{"formula": "InGaZnO4 (R3m) with W on 4% of the Zn sites (4.9×10²⁰ cm⁻³)", "case": "crystal with Ga and Zn in separate layers, periodic array of neutral dopants, at the undoped r2SCAN lattice, site symmetry 3m, no spin-orbit coupling", "xc": "DFT (r2SCAN)", "remark": "not checked against measurements", "lowest maj.-spin W d-level centroid in the CB, E − E_VBM [eV]": 2.11, "minimum energy of the lowest spin-majority W d level in the CB, measured from the valence band maximum [eV]": 2.11, "top of the lowest majority-spin W d level in the conduction band above the valence band edge [eV]": 2.12, "filling fraction of the lowest majority-spin W d level resonant with the conduction band [%]": 100, "W character of the lowest majority spin W d-derived conduction-band level [%]": 70}